First-principles data

formula & space group & system & method & max. atomic spin moment m_s [μ_B] \\
\hline
InGa₃TiSb₅ & R3m, No. 160 & in the InGa₃AlSb₅ lattice & HSE06 & 1.051 \\
NaGdSe₂ & R3̄m, No. 166 & - & WC & 6.924 \\